Simulation summary

formula & case & method & remark & reaction barrier with respect to the adsorbed initial state [eV] & energy of the transition state with respect to the infinitely separated reactants [eV] & back-reaction barrier from the surface-bound products [eV] & overall barrier for reaction and desorption, taken as the largest uphill energy difference from any earlier to any later state [eV] \\
\hline
α-cristobalite SiO2(101) with 4.9 single silanols per nm² & reaction O-TiBr3* + H2O → O-TiBr2(OH)* + HBr (co-reactant's ligand exchange; following O-H* + TiBr4 → O-TiBr3* + HBr; the grafted Ti is bonded to one O of the surface), 1.63 nm² cell & rev-vdW-DF2//r2SCAN+rVV10 & r2SCAN+rVV10 missed its lab check on barriers & 0.82 & -0.08 & 0.25 & 0.95 \\
(0001) surface of β-Si$_{3}$N$_{4}$ covered with NH$_{2}$ (6.0 nm⁻²) and NH (6.0 nm⁻²) & reaction N-SiF3* + NH3 → N-SiF2(NH2)* + HF (co-reactant's ligand exchange; following N-H* + SiF4 → N-SiF3* + HF; the grafted Si is bonded to one NH of the surface), periodic cell with a 1.50 nm² cross section & RPBE//r2SCAN+rVV10 & r2SCAN+rVV10 missed its lab check on barriers & 0.75 & 0.75 & 0.36 & 0.91 \\